Calculated properties

At the DFT-PBE level, Li₄AgI₅ (space group I4/mmm) shows a mean electron mass of 0.82 electron masses.
At the DFT-r2SCAN level, CsPbBrCl2 (space group P4/mmm) shows a mean electron mass of 0.22 electron masses.
At the mBJ level, FePb₂TaO₆ (space group C2/m) (remark: doubtful) shows a mean electron mass of 1.28 electron masses.
At the DFT-PBE level, hexagonal CdTe shows a mean electron mass of 0.06 electron masses. In the lab, CdTe (F-43m) shows an electron mass of 0.11 m_e (density-of-states).
At the DFT-PBEsol level, BaPbZr₂O₆ (space group Amm2) shows a mean electron mass of 0.65 electron masses.
At the DFT (LDA) level, CaTiO₃ (space group Pnma) shows a mean electron mass of 0.70 electron masses.
According to DFT-PBE, YNbO4 (space group Cmmm) (at 2.5 GPa) has a mean electron mass of 0.87 electron masses.
At the rev-vdW-DF2 level, ZrS2 (space group Pca21) (-0.75% uniaxial strain along [100]) shows a mean electron mass of 0.87 electron masses.
At the DFT-PBEsol level, willemite-II Si3N4 (space group I-43d) (+2.4% biaxial strain in the (111) plane) shows a mean electron mass of 0.75 electron masses. Measurements on Si3N4 (amorphous) find an electron mass of 0.5 m_e (film, approximate value).
At the DFT-PBEsol level, Cs₃Cl₂Br (space group Immm) (-1.2% uniaxial strain along [100]) shows a mean electron mass of 0.39 electron masses.
According to DFT-r2SCAN, Ba₂ZrTiO₆ (space group Fm3̄m) (at 5 GPa) has a mean electron mass of 0.64 electron masses.
At the LAK level, BaSrZrTiO6 (space group Pmm2) (remark: doubtful: the result may have an error that comes from the set-up or the analysis) shows a mean electron mass of 0.72 electron masses.
At the DFT-PBEsol level, Pb₂BiNbO₆ (space group Amm2) shows a mean electron mass of 0.55 electron masses.
According to r²SCAN+rVV10, KLaZr₂O₆ (space group I4̄2m) (-2.4% biaxial strain in the (001) plane) has a mean electron mass of 1.19 electron masses.
According to DFT (LDA), pre-perovskite PbTiO₃ has a mean electron mass of 1.07 electron masses.
According to DFT-PBEsol, Ba2TiSnO6 (space group P4/mmm) (remark: doubtful) has a mean electron mass of 0.65 electron masses.